Simulation summary

Crystal & Symmetry & System & Theory & Result \\
\hline
tetragonal Sb6 Sn5 & #129 & - & r²SCAN & formation enthalpy 0.0 eV per atom \\
HgAl2SiAs4 & I-42m & (110) surface & r²SCAN & surface energy σ 0.7 J/m² \\
Gd2MgBe2Si2O10 & P21/c & - & HSE & calculated E$_{g}$ 6.7 eV \\
tetragonal ordered BeSe$_{0.5}$S$_{0.5}$ (1 0 2) surface & #122 & - & r2SCAN+rVV10 & surface energy σ 0.8 J/m² \\
monoclinic Ag1 Au1 Se3 Si1 & #9 & - & r2SCAN's bands fitted to HSE06's (with spin-orbit coupling) & electronic band gap used (HSE06 hybrid functional, spin-orbit effects included) 1.85 eV \\
cubic Mg3 O4 V1 & #221 & - & r2SCAN+U & net magnetic moment μ 0.0 μB per atom \\
rhombohedral Co2 Sn3 Te3 (02$\bar{2}$1) surface & #148 & NSP calculation & r²SCAN & vacuum work function 4.5 eV \\
orthorhombic Ba1 O4 Tl1 V1 & #62 & - & r²SCAN & rigidity modulus 18 GPa; Young modulus 49 GPa \\